Computed values

* Ba4PbHf5O15 (space group P4/mmm), on the lattice of Ba4PbTi5O15: mBJ electron band mass 0.95 m_e
* orthorhombic Ga4Al2P3Sb3 (space group Pmm2, orthorhombic): PBE+D3(BJ) (remark: doubtful: the gap is so narrow that the bands may be inverted) electron band mass 0.15 m_e
* tetragonal Ba2ZrTiO6 (space group P4/mmm, tetragonal), biaxially strained by +3% in the (100) plane, cell otherwise fixed: DFT (LDA) electron band mass 0.63 m_e
* tetragonal PbSnF2I2 (space group P4mm, tetragonal): DFT-PBE electron band mass 0.39 m_e
* CaSrTi2O6 (space group P4mm): PBE+U (remark: doubtful) electron band mass 0.74 m_e
* HYO2 (space group Pnma): DFT-PBE electron band mass 0.50 m_e
* rhombohedral ScAlO3 (space group R-3c, rhombohedral): DFT-PBE electron band mass 2.15 m_e
* GaAlO3 (space group R3c), -3% biaxial strain in the (0001) plane: DFT-PBE electron band mass 0.34 m_e
* orthorhombic Ge2CO6 (space group C222, orthorhombic): DFT-PBE electron band mass 0.54 m_e
* BaSrTi2O6 (space group Amm2): DFT-PBEsol electron band mass 0.62 m_e
* monoclinic Sr2SeSO2 (space group Cc, monoclinic), biaxially strained by +3% in the (001) plane, cell otherwise fixed: PBE+D4 electron band mass 0.76 m_e
* orthorhombic PbCdSSe (space group Pmm2, orthorhombic): DFT-PBEsol (remark: doubtful) electron band mass 0.44 m_e
* SnSi13 (space group R3): DFT-PBEsol electron band mass 0.26 m_e
* monoclinic BiAl3O6 (space group Cm, monoclinic): DFT-PBE (remark: doubtful) electron band mass 1.08 m_e
* ilmenite-type MgSnO3, at a pressure of 2.5 GPa: PBE+D3 electron band mass 0.28 m_e
* ScZnAlO4 (space group R3m), -1.2% biaxial strain in the (0001) plane: DFT-PBEsol electron band mass 0.41 m_e
* orthorhombic GeTeO4 (space group Cmmm, orthorhombic), at a pressure of 20 GPa: DFT-PBE electron band mass 0.81 m_e
* monoclinic AgGaSeTe (space group Cc, monoclinic): DFT-PBEsol (remark: doubtful: the gap is so narrow that the bands may be inverted) electron band mass 0.04 m_e
* ZnCdP2S6, two-dimensional (2D) nanosheet: GLLB-SC electron band mass 0.29 m_e
* rhombohedral LiFeHf2O6 (space group R3, rhombohedral): DFT-PBE (remark: doubtful) electron band mass 4.34 m_e
* Mg3CdF8 (space group Cmmm), +1.5% uniaxial strain along [100]: DFT-PBEsol electron band mass 0.56 m_e
* LaAl3O6 (space group R3): DFT-PBE electron band mass 0.40 m_e
* rhombohedral ZnTlGaO4 (space group R3m, rhombohedral): PW91 (remark: doubtful: the gap is so narrow that the bands may be inverted) electron band mass 0.10 m_e
* natrite (Na2CO3): mBJ (remark: doubtful) electron band mass 3.28 m_e
* rhombohedral Sc4GaN5 (space group R-3m, rhombohedral): DFT-PBE electron band mass 0.30 m_e
* Ti3GeO8 (space group Pm), +2% uniaxial strain along [010], other dimensions held: DFT-PBEsol (remark: doubtful) electron band mass 1.47 m_e
* hexagonal InGaS2 (space group P-6m2, hexagonal): vdW-DF-cx electron band mass 0.16 m_e
* rhombohedral YCoO3 (space group R-3c, rhombohedral): TPSS (remark: doubtful) electron band mass 2.38 m_e
* orthorhombic PbMg2SeTe2 (space group Imm2, orthorhombic): SCAN electron band mass 0.57 m_e
* orthorhombic LiAgH2O2 (space group Pma2, orthorhombic): DFT-PBEsol electron band mass 1.08 m_e
* rhombohedral GaAl6N7 (space group R3m, rhombohedral), at a pressure of 10 GPa: DFT-PBEsol electron band mass 0.38 m_e
* tetragonal KSrCl3 (space group P4/mbm, tetragonal): DFT-PBE electron band mass 0.46 m_e